Simulation summary

At the WC level, a phosphorus atom occupying an arsenic lattice site (P_{As}) in SC16 GaAs (1 out of 16) (remark: doubtful: it includes the strain energy of another functional's geometry) shows an energy of substitution of -0.1 eV.

According to GGA-PBEsol, a tellurium atom occupying an antimony lattice site (Te_{Sb}) in half-Heusler RhThSb (1 out of 8) has an energy of substitution of 0.3 eV.

According to rVV10, a bismuth atom occupying a tellurium lattice site (Bi_{Te}) in trigonal ordered W0.5Mo0.5Se1.5Te0.5 in P-3m1, No. 164 (1 out of 8) has an energy of substitution of 1.4 eV.

According to MACE-MPA-0 (machine-learned potential), an iridium atom occupying an osmium lattice site (Ir_{Os}) in tetragonal OsRb2CsO4 in I-4m2, No. 119 (1 out of 4) has an energy of substitution of 0.8 eV.